When Ca2SbBr (#187) is calculated with PBE, the hole eff. mass (directional harmonic avg.) is 0.781 m_e.
We ran GFN1-xTB (tight binding) on an ultrathin sheet of WSSe (+1% in-plane biaxial strain) (remark: doubtful) and found that its hole eff. mass (directional harmonic avg.) is 1.239 m_e.
When HfSi5C6 (P3m1) is calculated with GLLB-SC, the hole eff. mass (directional harmonic avg.) is 0.717 m_e.
When ordered Hf0.75Zr0.25O2 (#111) (-3% strain along [001], no Poisson relaxation) is calculated with r2SCAN (remark: doubtful: two programs disagree under PBEsol), the hole eff. mass (directional harmonic avg.) is 1.927 m_e, the strain energy is 10.86 meV per atom and the uniaxial stress σ (positive in tension) is -11.02 GPa.